PBEsol+D3(BJ) predicts that monoclinic CdHgSb4S8 (C2/m) (remark: doubtful: it includes the strain energy of another functional's geometry) has an energy of mixing from HgSb2S4 and CdSb2S4 in the C2/m structure of 7.627 meV/atom.